Mg and Sn co-doped wurtzite AlN (16.7% and 16.7% of cation sites, respectively), single-domain, fully relaxed Al₃₂Mg₈Sn₈N₄₈ supercell, one special quasi-random structure by DFT-LDA (remark: not checked against measurements) → piezoelectric constant e33 1.65 C/m², piezoelectric constant e31 -0.69 C/m², piezoelectric constant e15 -0.41 C/m², piezoelectric constant e31,f of a clamped film -1.26 C/m²
wurtzite Al₀.₇₅Sc₀.₂₅N alloyed with Zn at 2.08% of the metal sites and O at 2.08% of the non-metal sites, single-domain, fully relaxed Al₃₅Sc₁₂ZnN₄₇O supercell, one special quasi-random structure by HSE06 hybrid DFT (remark: not checked against measurements) → piezoelectric constant e33 2.26 C/m², piezoelectric constant e31 -0.71 C/m², piezoelectric constant e15 -0.28 C/m², piezoelectric constant e31,f of a clamped film -1.90 C/m²
polar orthorhombic (Pca21) ZrO2 with Ga on 3.12% of the cation sites, Sc on 3.12% of the cation sites and compensating vacancies on 1.56% of the O sites, stress-free, one quasi-random Zr30GaScO63 cell, single domain, axis 1 the long one and 3 along the polarization as counted from fluorite by DFT-LDA (remark: not checked against measurements) → piezoelectric constant e33 -1.45 C/m², piezoelectric constant e31 -0.66 C/m², piezoelectric constant e32 -1.55 C/m², piezoelectric constant e15 -0.11 C/m², piezoelectric constant e24 0.84 C/m²
wurtzite AlN with Zn on 2.08% of the cation sites and O on 2.08% of the anion sites, stress-free, one quasi-random Al47ZnN47O cell, single domain by r2SCAN meta-GGA (remark: not checked against measurements) → piezoelectric constant e33 1.45 C/m², piezoelectric constant e31 -0.56 C/m², piezoelectric constant e15 -0.30 C/m², piezoelectric constant e31,f of a clamped film -0.96 C/m²
wurtzite AlN with Li on 4.17% of the cation sites and Hf on 8.33% of the cation sites, stress-free, one quasi-random Al42Hf4Li2N48 cell, single domain by DFT-LDA (remark: not checked against measurements) → piezoelectric constant e33 1.99 C/m², piezoelectric constant e31 -0.70 C/m², piezoelectric constant e15 -0.34 C/m², piezoelectric constant e31,f of a clamped film -1.52 C/m²
Mg and Sn co-doped wurtzite GaN (25% and 25% of cation sites, respectively), single-domain, fully relaxed Ga₂₄Mg₁₂Sn₁₂N₄₈ supercell, one special quasi-random structure by r2SCAN+rVV10 (remark: not checked against measurements) → piezoelectric constant e33 1.22 C/m², piezoelectric constant e31 -0.53 C/m², piezoelectric constant e15 -0.36 C/m², piezoelectric constant e31,f of a clamped film -0.92 C/m²
In-doped wurtzite AlN with In on 16.7% of cation sites, filling adjacent (0001) planes one after another, no applied stress or strain, Al₄₀In₈N₄₈ cell, mono-domain by r2SCAN meta-GGA (remark: not checked against measurements) → piezoelectric constant e33 1.25 C/m², piezoelectric constant e31 -0.54 C/m², piezoelectric constant e15 -0.37 C/m², piezoelectric constant e31,f of a clamped film -0.89 C/m²
wurtzite ZnO with a Mg cation site fraction of 25% and every dopant column along c fully occupied, no applied stress or strain, Zn₃₆Mg₁₂O₄₈ cell, mono-domain by HSE06 hybrid DFT (remark: not checked against measurements) → piezoelectric constant e33 1.26 C/m², piezoelectric constant e31 -0.57 C/m², piezoelectric constant e15 -0.43 C/m², piezoelectric constant e31,f of a clamped film -1.19 C/m²
Zn and Hf co-doped wurtzite AlN (8.33% and 8.33% of cation sites, respectively), single-domain, fully relaxed Al₄₀Zn₄Hf₄N₄₈ supercell, one special quasi-random structure by r2SCAN+rVV10 (remark: not checked against measurements) → piezoelectric constant e33 1.76 C/m², piezoelectric constant e31 -0.66 C/m², piezoelectric constant e15 -0.31 C/m², piezoelectric constant e31,f of a clamped film -1.30 C/m²
Gd,Ge-codoped polar orthorhombic (Pca2_1) Hf₀.₅Zr₀.₅O₂ with Gd on 12.5% and Ge on 6.25% of the cation sites and compensating vacancies on 3.12% of the O sites, mechanically free, single Hf₁₃Zr₁₃Gd₄Ge₂O₆₂ SQS, monodomain, long axis as 1, polarization as 3, sign of P taken from the fluorite reference by DFT-LDA (remark: not checked against measurements) → piezoelectric constant e33 -0.70 C/m², piezoelectric constant e31 0.40 C/m², piezoelectric constant e32 -0.56 C/m², piezoelectric constant e15 0.54 C/m², piezoelectric constant e24 1.04 C/m²
Be and Sn co-doped wurtzite GaN (4.17% and 4.17% of cation sites, respectively), single-domain, fully relaxed Ga₄₄Be₂Sn₂N₄₈ supercell, one special quasi-random structure by GGA-PBEsol (remark: not checked against measurements) → piezoelectric constant e33 0.76 C/m², piezoelectric constant e31 -0.43 C/m², piezoelectric constant e15 -0.29 C/m², piezoelectric constant e31,f of a clamped film -0.62 C/m²
Mg and Si co-doped wurtzite AlN (12.5% and 12.5% of cation sites, respectively), single-domain, fully relaxed Al₃₆Mg₆Si₆N₄₈ supercell, one special quasi-random structure by HSE06 hybrid DFT (remark: not checked against measurements) → piezoelectric constant e33 1.49 C/m², piezoelectric constant e31 -0.58 C/m², piezoelectric constant e15 -0.32 C/m², piezoelectric constant e31,f of a clamped film -1.04 C/m²
polar orthorhombic ZrO₂ (space group 29) with cation-site Ba at 3.12% and compensating O vacancies on 1.56% of the O sublattice, (001) film, +2% biaxial strain, Zr₃₁BaO₆₃ SQS cell, single domain, axis 1 = long axis, axis 3 ∥ P (fluorite reference) by GGA-PBEsol (remark: not checked against measurements) → piezoelectric constant e33 -2.11 C/m², piezoelectric constant e31 -2.91 C/m², piezoelectric constant e32 -2.32 C/m², piezoelectric constant e15 -0.60 C/m², piezoelectric constant e24 0.50 C/m²
wurtzite AlN with Ca on 4.17% of the cation sites and Ti on 4.17% of the cation sites, stress-free, one quasi-random Al44Ca2Ti2N48 cell, single domain by GGA-PBEsol (remark: not checked against measurements) → piezoelectric constant e33 1.70 C/m², piezoelectric constant e31 -0.62 C/m², piezoelectric constant e15 -0.33 C/m², piezoelectric constant e31,f of a clamped film -1.25 C/m²
polar orthorhombic HfO₂ (space group 29) with cation-site Al at 6.25% and compensating O vacancies on 1.56% of the O sublattice, (001) film, 0% biaxial strain, Hf₃₀Al₂O₆₃ SQS cell, single domain, axis 1 = long axis, axis 3 ∥ P (fluorite reference) by r2SCAN+rVV10 (remark: not checked against measurements) → piezoelectric constant e33 -1.43 C/m², piezoelectric constant e31 -1.94 C/m², piezoelectric constant e32 -1.61 C/m², piezoelectric constant e15 -0.37 C/m², piezoelectric constant e24 0.85 C/m²
wurtzite GaN alloyed with Zn at 8.33% of the metal sites and O at 8.33% of the non-metal sites, single-domain, fully relaxed Ga₄₄Zn₄N₄₄O₄ supercell, one special quasi-random structure by r2SCAN+rVV10 (remark: not checked against measurements) → piezoelectric constant e33 0.82 C/m², piezoelectric constant e31 -0.44 C/m², piezoelectric constant e15 -0.32 C/m², piezoelectric constant e31,f of a clamped film -0.66 C/m²
Li and Ti co-doped wurtzite GaN (4.17% and 8.33% of cation sites, respectively), single-domain, fully relaxed Ga₄₂Ti₄Li₂N₄₈ supercell, one special quasi-random structure by HSE06 hybrid DFT (remark: not checked against measurements) → piezoelectric constant e33 0.79 C/m², piezoelectric constant e31 -0.36 C/m², piezoelectric constant e15 -0.24 C/m², piezoelectric constant e31,f of a clamped film -0.59 C/m²
wurtzite AlN alloyed with B at 16.7% of the cation sites, (0001)-oriented film at +3% biaxial strain, single Al₄₀B₈N₄₈ special quasirandom structure, monodomain by r2SCAN meta-GGA (remark: not checked against measurements) → piezoelectric constant e33 2.15 C/m², piezoelectric constant e31 -0.18 C/m², piezoelectric constant e15 0.06 C/m², piezoelectric constant e31,f of a clamped film -0.90 C/m²
polar o-ZrO₂ co-doped on the cation sublattice with Ga (3.12%) and Nb (3.12%), mechanically free, single Zr₃₀GaNbO₆₄ SQS, monodomain, long axis as 1, polarization as 3, sign of P taken from the fluorite reference by GGA-PBEsol (remark: not checked against measurements) → piezoelectric constant e33 -1.68 C/m², piezoelectric constant e31 -2.00 C/m², piezoelectric constant e32 -1.99 C/m², piezoelectric constant e15 -0.32 C/m², piezoelectric constant e24 0.84 C/m²
wurtzite AlN:O with 6.25% anion-site substitution and 2.08% of cation sites vacant for charge compensation, (0001) film at -1% biaxial strain, Al47N45O3 cell, single domain by r2SCAN meta-GGA (remark: not checked against measurements) → piezoelectric constant e33 1.26 C/m², piezoelectric constant e31 -0.67 C/m², piezoelectric constant e15 -0.37 C/m², piezoelectric constant e31,f of a clamped film -1.01 C/m²
polar Pca2₁ phase of Hf₀.₅Zr₀.₅O₂ with 3.12 cat.% Te, mechanically free, single Zr₁₆Hf₁₅TeO₆₄ SQS, monodomain, long axis as 1, polarization as 3, sign of P taken from the fluorite reference by GGA-PBEsol (remark: not checked against measurements) → piezoelectric constant e33 -1.29 C/m², piezoelectric constant e31 -1.56 C/m², piezoelectric constant e32 -1.50 C/m², piezoelectric constant e15 -0.27 C/m², piezoelectric constant e24 0.69 C/m²
polar orthorhombic Hf₀.₅Zr₀.₅O₂ (space group 29) with cation-site Gd at 6.25% and compensating O vacancies on 1.56% of the O sublattice, (001) film, -3% biaxial strain, Hf₁₅Zr₁₅Gd₂O₆₃ SQS cell, single domain, axis 1 = long axis, axis 3 ∥ P (fluorite reference) by DFT-LDA (remark: not checked against measurements; functionals disagree widely) → piezoelectric constant e33 -0.98 C/m²
ZrO₂:(Sc,F) in the polar Pca2₁ phase, 3.12% cation-site Sc and 1.56% anion-site F, mechanically free, single Zr₃₁ScO₆₃F SQS, monodomain, long axis as 1, polarization as 3, sign of P taken from the fluorite reference by r2SCAN meta-GGA (remark: not checked against measurements) → piezoelectric constant e33 -1.41 C/m², piezoelectric constant e31 -1.89 C/m², piezoelectric constant e32 -1.85 C/m², piezoelectric constant e15 -0.31 C/m², piezoelectric constant e24 0.70 C/m²
polar o-HfO₂ co-doped on the cation sublattice with In (6.25%) and Ta (6.25%), mechanically free, single Hf₂₈In₂Ta₂O₆₄ SQS, monodomain, long axis as 1, polarization as 3, sign of P taken from the fluorite reference by r2SCAN+rVV10 (remark: not checked against measurements) → piezoelectric constant e33 -1.42 C/m², piezoelectric constant e31 -1.80 C/m², piezoelectric constant e32 -1.44 C/m², piezoelectric constant e15 -0.25 C/m², piezoelectric constant e24 0.63 C/m²
wurtzite AlN alloyed with La at 16.7% of the cation sites, (0001)-oriented film at -3% biaxial strain, single Al₄₀La₈N₄₈ special quasirandom structure, monodomain by GGA-PBEsol (remark: not checked against measurements) → piezoelectric constant e33 0.90 C/m², piezoelectric constant e31 -0.77 C/m², piezoelectric constant e15 -0.82 C/m², piezoelectric constant e31,f of a clamped film -1.08 C/m²
wurtzite Al₀.₇₅Sc₀.₂₅N doped with Si (6.25% of cation sites), charge-compensated by cation vacancies (2.08% of cation sites), (0001)-oriented film at -2% biaxial strain, single Al₃₂Sc₁₂Si₃N₄₈ special quasirandom structure, monodomain by r2SCAN+rVV10 (remark: not checked against measurements) → piezoelectric constant e33 1.69 C/m², piezoelectric constant e31 -0.68 C/m², piezoelectric constant e15 -0.44 C/m², piezoelectric constant e31,f of a clamped film -1.40 C/m²
polar orthorhombic (Pca21) Hf0.5Zr0.5O2 with Sb on 12.5% of the cation sites and compensating vacancies on 3.12% of the O sites, stress-free, one quasi-random Hf14Zr14Sb4O62 cell, single domain, axis 1 the long one and 3 along the polarization as counted from fluorite by r2SCAN+rVV10 (remark: not checked against measurements; functionals disagree widely) → piezoelectric constant e33 -2.06 C/m²
Zn and Si co-doped wurtzite GaN (25% and 25% of cation sites, respectively), single-domain, fully relaxed Ga₂₄Zn₁₂Si₁₂N₄₈ supercell, one special quasi-random structure by r2SCAN meta-GGA (remark: not checked against measurements) → piezoelectric constant e33 0.73 C/m², piezoelectric constant e31 -0.35 C/m², piezoelectric constant e15 -0.25 C/m², piezoelectric constant e31,f of a clamped film -0.54 C/m²
polar Pca2₁ phase of HfO₂ with 25 cat.% Zr, mechanically free, single Hf₂₄Zr₈O₆₄ SQS, monodomain, long axis as 1, polarization as 3, sign of P taken from the fluorite reference by GGA-PBEsol (remark: not checked against measurements) → piezoelectric constant e33 -1.39 C/m², piezoelectric constant e31 -1.53 C/m², piezoelectric constant e32 -1.49 C/m², piezoelectric constant e15 -0.23 C/m², piezoelectric constant e24 0.71 C/m²
wurtzite ZnO with Mg on 4.17% of the cation sites, stress-free, one quasi-random Zn46Mg2O48 cell, single domain by GGA-PBEsol (remark: not checked against measurements) → piezoelectric constant e33 1.26 C/m², piezoelectric constant e31 -0.64 C/m², piezoelectric constant e15 -0.49 C/m², piezoelectric constant e31,f of a clamped film -1.28 C/m²
polar orthorhombic (Pca21) HfO2 with Ce on 6.25% of the cation sites, (111) film at 0% biaxial strain, one quasi-random Hf30Ce2O64 cell, single domain, axis 1 the long one and 3 along the polarization as counted from fluorite by r2SCAN meta-GGA (remark: not checked against measurements) → piezoelectric constant e33 -1.31 C/m², piezoelectric constant e31 -1.80 C/m², piezoelectric constant e32 -1.45 C/m², piezoelectric constant e15 -0.26 C/m², piezoelectric constant e24 0.63 C/m²
wurtzite GaN with Ge on 6.25% of the cation sites and compensating vacancies on 2.08% of the cation sites, stress-free, one quasi-random Ga44Ge3N48 cell, single domain by r2SCAN meta-GGA (remark: not checked against measurements) → piezoelectric constant e33 0.74 C/m², piezoelectric constant e31 -0.39 C/m², piezoelectric constant e15 -0.28 C/m², piezoelectric constant e31,f of a clamped film -0.57 C/m²